{"formula": "La3Sc3Tl2C2", "sg": "P-4m2", "case": "-1.5% biaxial strain in the (001) plane", "xc": "PBEsol", "volume per atom [Å^3/atom]": 22}